First-principles data

Calculations on an extra Sn atom in hydrogenated amorphous silicon carbide (SiC:H) with 42% H (charge 0, mean over cells' lowest sites) with r²SCAN (remark: this method missed its lab check; the glass is a bond-switching model) yield a distance from Sn to its nearest neighbor of 1.88 angstrom.
Calculations on Sn_Ga at the perfect basal screw dislocation in GaN (gallium nitride) (P6_3mc, no. 186) (Burgers vector 1/3⟨11-20⟩, line along ⟨11-20⟩, core structure: shuffle set, in the middle of a six-membered ring, one defect per 12.7 Å of line) with r²SCAN yield a nearest-neighbor distance of Sn at the dislocation core, charge state +1 of 2.07 angstrom, a net atomic charge of Sn at the dislocation core from Löwdin population analysis, charge state +1 of 1.47 e, a core-centre distance of the minimum-energy site, charge +1 of 1.3 angstrom and an excess Voronoi volume, in the undecorated dislocation core, of the lowest-energy site for defect charge +1 of 2.1 %.